Simulation summary

With DFT (PBEsol), we obtain for a neutral Al-on-Cu antisite in HfZrPd2Cu2Al2 (space group P-4m2) (32-atom cell) a density of electronic states g(E) within roughly 0.4 eV on either side of the Fermi level of 0.328 states/eV per atom.
With r²SCAN+D3(BJ), we obtain for the (110) surface of Ca3Mg2Ag (space group P4/mmm) (10.5 Å film) a computed band-gap energy of 0.00 eV.
Calculations on AuY5Se4(100) (space group I4/m) (18.1 Å slab) with DFT (r2SCAN) yield an E_surf of 1.02 J/m².
With DFT (PBEsol), we obtain for Cu4NiCo(010) (space group Cm) (6.1 Å slab) an E_vac − EF of 4.61 eV.